Simulation summary

| Formula | Symmetry | Case | Method | Remark | Change in the relaxed work of separation per Li atom (its segregation energy from the crystal to the new surface, negative if it embrittles) [eV] | Relative change in the relaxed work of separation (from the pure crystal's) [%] | Relaxed work of separation (both faces together) [J/m²] |
|---|---|---|---|---|---|---|---|
| GaN | P63mc | cleavage through a sheet of interstitial Li in the (10-10) plane, wurtzite structure, 1.51 Li per nm² or 1 per 4 primitive cells of the plane, neutral cell, cut between atomic planes 1.84 Å apart, with Ga and N outermost on both sides | r2SCAN | not checked against measurements | -2.90 | -18.9 | 3.01 |